Within DFT-HSE06, Al6Ba4O12S (I-43m, no. 217) is found to have an energy of formation of -3.15 eV/atom. Within RPA@PBEsol, RuPd5 (C2/m) (remark: doubtful: it includes the strain energy of another functional's geometry) is found to have an energy of formation of 0.08 eV/atom. PtRuW2 (P4/mmm, no. 123) was studied in DFT-r2SCAN, where its energy of formation equals -0.15 eV/atom. In2Ga2Al3P7 (R3m) was studied in DFT-PBEsol, where its energy of formation equals -0.39 eV/atom. Within PBEsol+D3(BJ), Te2SbAsCl2 (Cm, no. 8) (remark: doubtful: it includes the strain energy of another functional's geometry) is found to have an energy of formation of -0.41 eV/atom. Within DFT (LDA), CaSiN2 (P4/nmm, no. 129) is found to have an energy of formation of -1.40 eV/atom. Within DFT-HSE06, HfYN2 (R-3m, no. 166) (remark: doubtful: it includes the strain energy of another functional's geometry) is found to have an energy of formation of -1.94 eV/atom. CuCoNi4Ru2 (C222, no. 21) was studied in DFT-PBEsol, where its energy of formation equals 0.14 eV/atom. Al3Ga3P2Sb4 (Cm, no. 8) was studied in DFT-HSE06 (remark: doubtful: it includes the strain energy of another functional's geometry), where its energy of formation equals -0.32 eV/atom. ZrRe3S4Te4 (R3m, no. 160) was studied in DFT-HSE06 (remark: doubtful: it includes the strain energy of another functional's geometry), where its energy of formation equals -0.60 eV/atom. Within RPA@r2SCAN, WC-type ZrSe (remark: doubtful: it includes the strain energy of another functional's geometry) is found to have an energy of formation of -1.56 eV/atom. Within PBEsol+D3(BJ), Al3Ga2BN6 (R3, no. 146) (remark: doubtful: it includes the strain energy of another functional's geometry) is found to have an energy of formation of -1.07 eV/atom. AuNCO (Cmcm, no. 63) was studied in MS0 (remark: doubtful: it includes the strain energy of another functional's geometry), where its energy of formation equals 0.51 eV/atom. Within DFT (LDA), VCu3S4 (I-42m, no. 121) (remark: doubtful: it includes the strain energy of another functional's geometry) is found to have an energy of formation of -0.59 eV/atom. CoVSi (F-43m, no. 216) was studied in DFT-r2SCAN, where its energy of formation equals -0.55 eV/atom. Within BEEF-vdW, TiHf3Ba4O11 (P4mm, no. 99) (remark: doubtful: it includes the strain energy of another functional's geometry) is found to have an energy of formation of -3.25 eV/atom.